Simulation summary

Sc₂AlBiO₆ (R3, #146), +2% biaxial strain parallel to (0001)
functional: LDA
strain energy per atom: 9.664 meV per atom
mean biaxial stress (tension positive): 7.191 GPa